First-principles data

* gas-phase ligand exchange between Ta(CH3)3Cl2 and SiH2Cl2 to form Ta(CH3)2Cl3 and SiH2ClCH3: PBE0-D3(BJ)//ωB97X-D3(BJ) (remark: not checked against measurements) ΔH_rxn at 298 K -69.2 kJ mol⁻¹
* Pca2₁ ZrO2 with 6.25% Si on the cation sites, Zr30Si2O64 SQS (one configuration), (111) film strained biaxially by -1%, collective polarization reversal with role reversal of polar and spacer layers: DFT (PBEsol) (remark: not checked against measurements) polarization reversal barrier 12.4 meV per formula unit, energy difference between the reversed and initial states at fixed dopant positions -3.0 meV per formula unit, P_s = ΔP/2 along the c axis 42.4 μC/cm2